{"compound": "reaction GeF3I(g) → GeF3(g) + I(g)", "method": "r2SCAN-D4//ωB97X-D3(BJ)", "remark": "not checked against measurements", "bond dissociation energy at 0 K [eV]": 2.69}
{"compound": "one S atom on free-standing graphene with a six-atom hole (one ring) whose 6 rim atoms are replaced by O", "method": "RPBE-D3(0) on r2SCAN+rVV10 geometries", "remark": "barely checked against measurements", "binding energy (at its deepest site, against the free atom, positive if bound) [eV]": 1.71}
{"compound": "OH-terminated amorphous HfO2 (6.7 OH nm⁻²)", "system": "reaction O-H* + Ru(EtCp)2 → O-Ru(EtCp)* + EtCpH (Ru(EtCp)2 = bis(ethylcyclopentadienyl)ruthenium) at a full inhibitor layer of (dimethylamino)trimethylsilane (bound by SiMe3(NMe2) + H* → SiC3H9* + C2H7N; 2.5 per nm²), less one molecule per cell,, 1.19 nm² cell, gas at 10 Pa", "method": "transition-state theory on ωB97M-V//r2SCAN+rVV10", "remark": "not checked against measurements; from a constrained structure, not a true saddle; one patch of a glass that a learned potential made; with estimated vibrations", "Arrhenius activation energy of the reaction from the adsorbed state (250 °C) [eV]": 2.70, "log10 of the rate constant of the reaction from the adsorbed state in s⁻¹ (250 °C)": -13.5, "log10 of the reverse rate constant in s⁻¹ (250 °C)": 8.2, "log10 of the reaction probability per collision (250 °C)": -21.1}
{"compound": "cleavage of the Si–C bond in SiF3-CH(SiH3)2 (model cluster for SiC or SiCO) by aqueous OH⁻", "system": "3 further explicit waters, etchant at 1 mol/L, associative path", "method": "ωB97M-V/C-PCM//B3LYP-D4", "remark": "this method missed its lab check; in ωB97M-V/SMD it lies below a neighboring minimum, so is no barrier from that side", "Gibbs energy of the third transition state relative to the separated reactants (4 H transfers, 25 °C) [kJ/mol]": 36.9}
{"compound": "N_O in low-density a-InGaZnO4 (4.75 g/cm³)", "system": "at an O site originally bonded to Ga at 1.81 Å, In at 2.05 Å, In at 2.21 Å, Fermi level at the conduction band minimum, against ½N2 and ½O2", "method": "HISS", "remark": "a learned potential made the glass; not checked against measurements, and a related check on crystals missed; one site in one model; may include the glass's own relaxation", "formation energy (charge +1) [eV]": 6.70, "formation energy (charge -1) [eV]": 3.59}
{"compound": "Ti adatom on free-standing phosphorene", "method": "rev-vdW-DF2", "most stable charge with Fermi level in mid gap [e]": 0.00}
{"compound": "BH on Co(0001)", "system": "0.85 nm² cell", "method": "r2SCAN+rVV10//rev-vdW-DF2", "remark": "not checked against measurements", "mean formation energy per adsorbate (1.2 per nm², against BH3(g) and H2(g)) [eV]": -1.02, "mean formation energy per adsorbate (4.7 per nm², against BH3(g) and H2(g)) [eV]": -1.53}
{"compound": "gas-phase dissociative electron attachment e⁻ + SiF3(OEt) → SiF3⁻ + OEt", "method": "r2SCAN-D4//ωB97X-D3(BJ)", "remark": "not checked against measurements; a structure keeps a stray imaginary mode", "thermochemical threshold energy at 0 K [eV]": 2.88}
{"compound": "bare Ru(0001) surface", "system": "reaction [C5H6O2]H* + Ta(NMe2)5 → [C5H6O2]Ta(NMe2)4* + HNMe2 (Ta(NMe2)5 = pentakis(dimethylamido)tantalum) at a full inhibitor layer of acetylacetone (enol) (bound by Hacac → C5H7O2* + ½ H2; 2.5 per nm²), 1.57 nm² cell, gas at 10 Pa", "method": "transition-state theory on optB88-vdW//r2SCAN+rVV10", "remark": "not checked against measurements; from a constrained structure, not a true saddle; with estimated vibrations", "Arrhenius activation energy of the reaction from the adsorbed state (250 °C) [eV]": 0.76, "log10 of the rate constant of the reaction from the adsorbed state in s⁻¹ (250 °C)": 1.7, "log10 of the reverse rate constant in s⁻¹ (250 °C)": 1.8, "log10 of the reaction probability per collision (250 °C)": -6.5}
{"compound": "elemental silicon-I", "system": "B–Li defect pair (B_Si–Li_i), charge 0, C3v symmetry", "method": "PBEsol at r2SCAN's lattice", "mean distance from B to 4 Si neighbours (for the defect's B, 64-site cell, one k-point) [Å]": 2.116, "bond length Li-B (at the defect, 64-site cell, one k-point) [Å]": 2.221}
{"compound": "bare Mo(110) surface", "system": "reaction [C4H9O3P]H* + MoCl5 → [C4H9O3P]MoCl4* + HCl at a full inhibitor layer of butylphosphonic acid (bound by BuPO3H2 → PC4H10O3* + ½ H2; 5.9 per nm²), less one molecule per cell,, 1.54 nm² cell, gas at 10 Pa", "method": "transition-state theory on optB88-vdW//r2SCAN+rVV10", "remark": "not checked against measurements; each molecule is taken to wait as the bound ion; from a constrained structure, not a true saddle; the adsorbed precursor is ionized, so this holds only at about one per cell; the reference layer relaxed to a lower form; with estimated vibrations", "log10 of the rate constant of the reaction from the adsorbed state in s⁻¹ (400 °C)": -8.9}
{"compound": "baddeleyite (zirconium(IV) oxide)", "system": "vacant Zr site (Va_Zr), net spin 1 μB at charge -3 and 0 μB at charge -4", "method": "hybrid DFT (HSE06)", "remark": "one charge is never the lowest (negative U)", "transition level above valence band (-3/-4) [eV]": 1.76, "transition level below conduction band (-3/-4) [eV]": 3.53}